Calculated properties

With HSE06+D3(BJ), we obtain for a 2D sheet of B2 O6 U1 in C2 (3 layers) an EA of 4.56 eV.